- GeAsTe (Pnna, orthorhombic): r2SCAN+rVV10 vibrational free energy at 50 K 26 meV/atom, vibrational free energy at 100 K 20 meV/atom, vibrational free energy at 200 K -5 meV/atom, vibrational free energy at 298 K -40 meV/atom, vibrational free energy at 600 K -193 meV/atom, vibrational free energy at 1000 K -455 meV/atom
- TiGeO4 (P2_1/c, monoclinic): r2SCAN vibrational free energy at 50 K 76 meV/atom, vibrational free energy at 100 K 76 meV/atom, vibrational free energy at 200 K 70 meV/atom, vibrational free energy at 298 K 57 meV/atom, vibrational free energy at 600 K -16 meV/atom, vibrational free energy at 1000 K -166 meV/atom